r2SCAN+rVV10 run on o-Hf0.75Zr0.25O2 (Pca2₁, polar) with 4.69% of O sites vacant and uncompensated, σ = 0, one Hf24Zr8O61 SQS supercell, coherent polarization reversal with polar/spacer layer exchange (remark: not checked against measurements; an electronic state is unsure; a structure wasn't relaxed in its final electronic state) finished: energy of the reversed state relative to the start, with the dopants left in place = 10.1 meV per formula unit
scalar-relativistic r2SCAN run on an isolated pair of neutral Sc and Ir atoms, lowest electronic state found, the interaction energy over the bare nuclei's repulsion (remark: not checked against measurements) finished: screening function (0.3 Å apart) = 0.118, screening function (0.35 Å apart) = 0.0919, screening function (0.4 Å apart) = 0.0720, screening function (0.45 Å apart) = 0.0569, screening function (0.5 Å apart) = 0.0455, screening function (0.6 Å apart) = 0.0302